formula  space group  system  functional  remark  result
tetragonal CaTiO$_{3}$  -  uniaxial [110] strain of +1.5%, laterally clamped  AM05  doubtful  orientationally averaged effective hole mass (harmonic average) 1.901 m0
C7H11NO4  P21  at 1 GPa  r2SCAN+rVV10  -  orientationally averaged effective hole mass (harmonic average) 3.166 m0
SnGe3Se3Te  Pm  -  rev-vdW-DF2  -  orientationally averaged effective hole mass (harmonic average) 0.344 m0; G$_{Hill}$ 18.68 GPa; VRH Young's modulus 45.87 GPa; Voigt-Reuss-Hill Poisson ratio ν$_{VRH}$ 0.228
HgMg4S5  I-4  +4.5% uniaxial strain along [110]  r2SCAN  -  orientationally averaged effective hole mass (harmonic average) 0.723 m0; E(ε) − E(0) 6.477 meV atom⁻¹; uniaxial stress (tension positive) 2.077 GPa
cubic SrTiO$_{3}$  -  shear strain of +1.5% between the [001] and [110] directions  vdW-DF-C09  -  orientationally averaged effective hole mass (harmonic average) 1.113 m0; E(ε) − E(0) 1.021 meV atom⁻¹; τ 1.829 GPa
Pb$_{3}$S$_{2}$Se  P6$_{3}$/mmc  -  PBEsol  -  orientationally averaged effective hole mass (harmonic average) 0.242 m0
TlIBr6  P-1  -  PBEsol  -  orientationally averaged effective hole mass (harmonic average) 1.108 m0
LaBr$_{3}$  R-3  fixed YBr$_{3}$ cell  LDA  -  orientationally averaged effective hole mass (harmonic average) 1.147 m0; G$_{Hill}$ 3.67 GPa; VRH Young's modulus 10.10 GPa; elastic stiffness constant C$_{11}$ 29.37 GPa; elastic stiffness constant C$_{12}$ 21.33 GPa
LuAuSnS$_{3}$  Cmcm  -  r2SCAN  -  orientationally averaged effective hole mass (harmonic average) 0.357 m0
Pb$_{3}$ZnS$_{4}$  Pmn2$_{1}$  -  PBEsol  -  orientationally averaged effective hole mass (harmonic average) 0.486 m0
Ca$_{4}$BiS$_{2}$Cl  I4/mmm  -  PBEsol  -  orientationally averaged effective hole mass (harmonic average) 0.346 m0; G$_{Hill}$ 29.31 GPa; VRH Young's modulus 72.45 GPa; elastic stiffness constant C$_{11}$ 106.5 GPa; elastic stiffness constant C$_{12}$ 16.63 GPa
ScAg$_{3}$As$_{2}$O$_{8}$  C2/m  +0.8% (100) biaxial strain  HSE06  doubtful  orientationally averaged effective hole mass (harmonic average) 3.681 m0
Ga$_{2}$BN$_{3}$  Imm2  -  WC  -  orientationally averaged effective hole mass (harmonic average) 0.490 m0
RbKSnCl$_{6}$  I-4  -  PBEsol  doubtful  orientationally averaged effective hole mass (harmonic average) 2.270 m0
SrMg$_{2}$O$_{3}$  Immm  fixed BaMg$_{2}$O$_{3}$ cell  r2SCAN  -  orientationally averaged effective hole mass (harmonic average) 0.947 m0
In$_{3}$AlAs$_{2}$Sb$_{2}$  P3m1  -  MGGAC  -  orientationally averaged effective hole mass (harmonic average) 0.213 m0